PET-OMat-S (machine-learned potential) run on PtCu₃Al₆ (space group P3m1, No. 156), -1.2% biaxial strain parallel to (0001) finished: energy relative to the unstrained cell = 3.267 meV/atom, mean in-plane stress, positive in tension = -2.952 GPa
PBEsol run on ScGaH4F2 (space group I4/mmm) (remark: without LO-TO splitting) finished: top optical phonon = 1953 cm⁻¹
r2SCAN run on cobalt phosphosulfide (space group Pmn2₁, No. 31) finished: energy of formation = -0.62 eV per atom
AM05 run on ordered Ta₀.₅Nb₀.₅N (space group Imm2, No. 44), +2.4% biaxial strain parallel to (001) finished: density of states within about 0.2 eV of the Fermi level = 0.054 states/eV per atom
r2SCAN run on CdAl₄P₄S (space group R3m, No. 160) finished: hole mass (harmonic mean over directions) = 0.438 m_e
SevenNet-l3i5 (machine-learned potential) run on Sr₃Pd₃Ga₂Sn (space group Amm2, No. 38) finished: volume = 23.6 Å³ per atom
PBEsol run on Ca₂CoZnO₆ (space group C2/m, No. 12) finished: net moment = 0.30 μB per atom
SevenNet-0 (machine-learned potential) run on Ba₄SrMgN₂Bi₂ (space group Cmmm, No. 65) finished: energy of formation = -0.79 eV per atom
HSE06 run on In4Ga2P5As (space group P3m1), +4.5% uniaxial strain along [1-100] finished: volume = 24.9 Å³ per atom
r2SCAN run on ScInGa2S6 (space group Imm2) finished: hole mass (harmonic mean over directions) = 0.382 m_e
HSE06 run on mercury selenide (space group P3₂21, No. 154), +2.4% strain applied along the [11̄00] axis finished: lattice constant a = 4.602 Å, lattice constant c = 9.907 Å, density = 7.779 g/cm³, mean distance to the nearest neighbour = 2.489 Å, shortest distance from Hg to its first shell of neighbours = 2.487 Å, longest distance from Hg to its first shell of neighbours = 2.493 Å [lab value: unstrained HgSe (cubic, F-43m): density 8.21 g/cm³ (298 K)]
PET-OMat-S (machine-learned potential) run on UIrSn2 (space group Immm) finished: volume = 23.3 Å³ per atom